Computed values

α-alumina, Cl–Cl defect pair (Cl_{O}–Cl_{O}), charge +1, spin 1/2, about C1 symmetry, nucleus: O with 4 Al at 1.84 to 1.97 Å, 2.63 Å from the atom with the most spin
functional: HSE06
remark: this charge is never the stable one
p-orbital spin population in the atom's PAW sphere: 0.051 electrons

baddeleyite-type hafnium oxide, La–Cu defect pair (La_{Hf}–Cu_{i}), charge +1, spin 1/2, about C1 symmetry, nucleus: O with 1 Cu at 1.91 Å and 3 Hf at 2.13 to 2.20 Å, 1.91 Å from the atom with the most spin
functional: HSE06
p-orbital spin population in the atom's PAW sphere: 0.081 electrons

hafnon (hafnium silicate), La–Ti defect pair (La_{Hf}–Ti_{Hf}), charge +1, spin 1, about C1 symmetry, nucleus: O with 1 Si at 1.65 Å and 2 Hf at 2.15 to 2.30 Å, 2.23 Å from the atom with the most spin
functional: HSE06
p-orbital spin population in the atom's PAW sphere: 0.260 electrons

MgO (Fm-3m), N on O's site next to Na on Mg's site, charge 0, spin 1, about C2v symmetry, nucleus: O with 6 Mg at 2.09 to 2.13 Å, 2.92 Å from the atom with the most spin, mean of 4 alike
functional: HSE06
p-orbital spin population in the atom's PAW sphere: 0.030 electrons

gallium nitride (GaN), F–Mn defect pair (F_{N}–Mn_{Ga}), charge +2, spin 2, about Cs symmetry, nucleus: N with 1 Mn at 1.92 Å and 3 Ga at 1.97 to 1.98 Å, 1.92 Å from the atom with the most spin
functional: HSE06
p-orbital spin population in the atom's PAW sphere: -0.072 electrons

β-gallium oxide, substitutional Ir impurity at the Ga site, charge +1, spin 1/2, on the Ga site with 6 O at a mean 2.00 Å, about Cs symmetry, nucleus: O with 2 Ga at 1.86 to 1.98 Å and 1 Ir at 1.99 Å, 1.99 Å from the atom with the most spin, mean of 2 alike
functional: HSE06
p-orbital spin population in the atom's PAW sphere: 0.029 electrons

ordered Hf0.5Zr0.5O2 (Pc), Ga–Y defect pair (Ga_{Hf}–Y_{Zr}), polar orthorhombic phase, Hf and Zr in alternate (001) planes, charge -1, spin 1/2, about C1 symmetry, nucleus: O with 1 Hf at 2.04 Å, 1 Ga at 2.06 Å and 1 Zr at 2.19 Å, 2.58 Å from the atom with the most spin
functional: HSE06
remark: this charge is never the stable one
p-orbital spin population in the atom's PAW sphere: 0.062 electrons

monoclinic zirconia, La–vacancy defect pair (La_{Zr}–Vac_{O}), charge -2, spin 1/2, on the O site with 3 Zr at a mean 2.09 Å, about C1 symmetry, nucleus: O with 4 Zr at 2.11 to 2.46 Å, 2.46 Å from the atom with the most spin
functional: HSE06
p-orbital spin population in the atom's PAW sphere: 0.003 electrons